Calculated properties

## cadmium gallium oxide spinel
harmonic phonons in HSE06 (as a correction to r2SCAN's) results
mean phonon frequency by HSE06: 350 cm⁻¹
zero-point energy by HSE06: 65.1 meV per atom
lowest phonon among the waves that double the cell (negative if imaginary) by HSE06: 70 cm⁻¹
highest phonon by HSE06: 726 cm⁻¹

## rhombohedral Li$_3$LuO$_3$ (R$\bar{3}$, rhombohedral)
harmonic phonons in HSE06 (as a correction to r2SCAN's) results
mean phonon frequency by HSE06: 376 cm⁻¹
zero-point energy by HSE06: 69.9 meV per atom
lowest phonon among the waves that double the cell (negative if imaginary) by HSE06: 71 cm⁻¹
top of the phonon spectrum by HSE06: 729 cm⁻¹
root-mean-square displacement of Li along one axis at 0 K by HSE06: 0.0804 Å
mean force constant of Li by HSE06: 84.6 N/m

## orthorhombic vanadium(II) oxide (Pmmn, orthorhombic)
harmonic phonons in HSE06 (as a correction to r2SCAN's, with PBEsol+U's Born charges) results
mean phonon frequency by HSE06: 350 cm⁻¹
zero-point energy by HSE06: 65.1 meV per atom
lowest phonon among the waves that double the cell (negative if imaginary) by HSE06: 137 cm⁻¹
top of the phonon spectrum by HSE06: 621 cm⁻¹
root-mean-square displacement of V along one axis at 0 K by HSE06: 0.038 Å
mean force constant of V by HSE06: 227 N/m

## rhombohedral dimolybdenum trioxide (R$\bar{3}$c, rhombohedral)
harmonic phonons in HSE06 (with PBEsol+U's Born charges) results
mean phonon frequency by HSE06: 384 cm⁻¹
zero-point energy by HSE06: 71.5 meV per atom
lowest phonon among the waves that double the cell (negative if imaginary) by HSE06: 62 cm⁻¹
top of the phonon spectrum by HSE06: 746 cm⁻¹
mean force constant of O by HSE06: 248 N/m
mean frequency of O's phonons by HSE06: 491 cm⁻¹

## triclinic Ca$_4$MnTiO$_8$ (P$\bar{1}$, triclinic)
harmonic phonons in HSE06 (as a correction to r2SCAN's, with PBEsol+U's Born charges) results
mean phonon frequency by HSE06: 340.6 cm⁻¹
zero-point energy by HSE06: 63.3 meV per atom
lowest phonon among the waves that double the cell (negative if imaginary) by HSE06: 43 cm⁻¹
highest phonon by HSE06: 859 cm⁻¹

## rhombohedral Sr$_6$CaZr(BO$_3$)$_6$ (R$\bar{3}$, rhombohedral)
harmonic phonons in HSE06 (as a correction to r2SCAN's) results
mean phonon frequency by HSE06: 467 cm⁻¹
zero-point energy by HSE06: 86.9 meV per atom
lowest phonon among the waves that double the cell (negative if imaginary) by HSE06: 54 cm⁻¹
top of the phonon spectrum by HSE06: 1410 cm⁻¹
root-mean-square displacement of Sr along one axis at 0 K by HSE06: 0.0429 Å
mean force constant of Sr by HSE06: 105.6 N/m

## trirutile Cr$_2$TeO$_6$
harmonic phonons in HSE06 (as a correction to r2SCAN's, with PBEsol+U's Born charges) results
mean phonon frequency by HSE06: 443 cm⁻¹
zero-point energy by HSE06: 82.4 meV per atom
lowest phonon among the waves that double the cell (negative if imaginary) by HSE06: 84 cm⁻¹
top of the phonon spectrum by HSE06: 818 cm⁻¹
root-mean-square displacement of O along one axis at 0 K by HSE06: 0.0504 Å
mean force constant of O by HSE06: 281 N/m

## stillwellite-type BaBAsO$_5$
harmonic phonons in HSE06 (as a correction to r2SCAN's) results
mean phonon frequency by HSE06: 466 cm⁻¹
zero-point energy by HSE06: 86.7 meV per atom
lowest phonon among the waves that double the cell (negative if imaginary) by HSE06: 51 cm⁻¹
top of the phonon spectrum by HSE06: 1143 cm⁻¹
root-mean-square displacement of Ba along one axis at 0 K by HSE06: 0.0384 Å
mean force constant of Ba by HSE06: 90.6 N/m